{"formula": "unmodified platinum (111)", "case": "ordered monolayer of the phosphonic acid C6H7O3P (R-PO(OH)2 → RPO3* + H2, R = phenyl)", "xc": "rev-vdW-DF2", "remark": "this kind of calculation missed its lab check", "surface coverage that minimizes the energy per molecule (out of 3.75, 4.28 and 5) [molecules/nm²]": 5.00}
{"formula": "bare Co(0001)", "case": "ordered monolayer of the carboxylic acid C12H25NO2 (R-COOH → RCOO* + ½ H2, R = 11-aminoundecyl)", "xc": "rev-vdW-DF2", "remark": "this kind of calculation missed its lab check", "surface coverage that minimizes the energy per molecule (out of 3.81, 4.76 and 5.44) [molecules/nm²]": 4.76}
{"formula": "bare Ir(111)", "case": "ordered monolayer of the amine C8H19N (R-NH2 → RNH2*, R = octyl)", "xc": "r2SCAN+rVV10 on rev-vdW-DF2 geometries", "remark": "this kind of calculation missed its lab check", "surface coverage that minimizes the energy per molecule (out of 3.93, 4.49 and 5.24) [molecules/nm²]": 3.93}
{"formula": "bare (110)-oriented NiAl surface", "case": "ordered monolayer of the carboxylic acid C7H5F9O2 (R-COOH → RCOO* + ½ H2, R = 1H,1H,2H,2H-perfluorohexyl)", "xc": "rev-vdW-DF2", "remark": "this kind of calculation missed its lab check", "surface coverage that minimizes the energy per molecule (out of 2.47, 2.89 and 3.46) [molecules/nm²]": 2.89}
{"formula": "unmodified aluminum (111)", "case": "ordered monolayer of the amine C12H27N (R-NH2 → RNH2*, R = dodecyl)", "xc": "optB88-vdW on rev-vdW-DF2 geometries", "remark": "this kind of calculation missed its lab check", "surface coverage that minimizes the energy per molecule (out of 3.63, 4.15 and 4.84) [molecules/nm²]": 3.63}
{"formula": "unmodified rhodium (111)", "case": "ordered monolayer of the phosphonic acid C12H24F3O3P (R-PO(OH)2 → RPO3H* + ½ H2, R = 12,12,12-trifluorododecyl)", "xc": "r2SCAN+rVV10 on rev-vdW-DF2 geometries", "remark": "this kind of calculation missed its lab check", "surface coverage that minimizes the energy per molecule (out of 3.22, 4.02 and 4.6) [molecules/nm²]": 4.02}
{"formula": "bare Ag(111)", "case": "ordered monolayer of the phosphonic acid C6H7O3P (R-PO(OH)2 → RPO3* + H2, R = phenyl)", "xc": "r2SCAN+rVV10 on rev-vdW-DF2 geometries", "remark": "this kind of calculation missed its lab check", "surface coverage that minimizes the energy per molecule (out of 3.47, 3.97 and 4.63) [molecules/nm²]": 3.47}
{"formula": "bare (10-10)-oriented GaN surface", "case": "ordered monolayer of the phosphonic acid C18H39O3P (R-PO(OH)2 → RPO3H* + H*, R = octadecyl, H* on a surface anion)", "xc": "rev-vdW-DF2", "remark": "this kind of calculation missed its lab check; at one density or more, protons moved, so the layer isn't quite the equation's product", "surface coverage that minimizes the energy per molecule (out of 2.43, 3.04 and 4.06) [molecules/nm²]": 3.04}
{"formula": "bare (110)-oriented RuAl surface", "case": "ordered monolayer of the thiol C6HF5S (R-SH → RS* + ½ H2, R = pentafluorophenyl)", "xc": "optB88-vdW on rev-vdW-DF2 geometries", "remark": "this kind of calculation missed its lab check; r2SCAN+rVV10's magnetism here may be an artefact; at one density or more, a packing with broken molecules is lower, so the layer may not last", "surface coverage that minimizes the energy per molecule (out of 2.66, 3.19 and 3.99) [molecules/nm²]": 2.66}